r²SCAN+rVV10 predicts that the monoclinic calcium ruthenium silicide Ca2RuSi2(001) surface [No. 12] (8.8 Å film) has a computed band gap of 0.00 eV.
optPBE-vdW predicts that NiSn3 [P63/m] has a computed band gap of 0.00 eV.
PBEsol predicts that tetragonal V-Al compound V4Al3 [No. 139] has a computed band gap of 0.00 eV.
HSE06 predicts that the cubic iridium indium selenide Ir4InSe8(001) surface [No. 216] (15.9 Å film) has a computed band gap of 0.00 eV.
HSE06 predicts that hexagonal Ti-Al compound Ti2Al [No. 194] has a computed band gap of 0.00 eV.
HSE06 predicts that Ti2NbZn3 [P4/mmm] has a computed band gap of 0.00 eV.
r²SCAN+D3(BJ) gives an atomically thin sheet of monoclinic Ge3AsP2 [No. 12] (2 layers) a computed band gap of 1.32 eV.
HSE06 gives the (100) surface of LiAg3Cl4 [I-42m] (8.7 Å film) a computed band gap of 3.50 eV.
r2SCAN gives Sc6IrTe2 [P-62m] a computed band gap of 0.00 eV.
r²SCAN+SOC gives trigonal zirconium tantalum aluminum carbide Zr3Ta2AlC2 [No. 156] a computed band gap of 0.00 eV.
HSE06 gives the (101) surface of Tl2MnCl2Br4 [I4/mmm] (11.4 Å film) a computed band gap of 1.27 eV.
DD-RSH-CAM predicts that Bi3O4I [P4/mmm] has a computed band gap of 2.43 eV.